ZnAl10O16 (space group R3m), Li on Zn's site by r2SCAN with HSE06 band edges (remark: further charges may be stable) -> emission FWHM at 300 K for electron capture in charge state 0 0.79 eV
SrCu$_{2}$O$_{4}$ (space group I4$_{1}$/a, no. 88), interstitial Sr, assuming phase equilibrium with the bulk decomposition products by r2SCAN with HSE06 band edges (remark: further charges may be stable) -> formation energy (E$_{F}$ = E$_{g}$/2) 4.41 eV
YRS(101) surface (space group I4/mmm, no. 139), a half layer of Yb termination above Rh by r2SCAN -> surface energy σ 1.96 J/m²
ZnAlON (space group Pmc2$_{1}$, no. 26), neutral vacant Al site, Al-rich by r2SCAN -> unrelaxed E$_{form}$ 11.05 eV, change in net magnetic moment 1 μ_B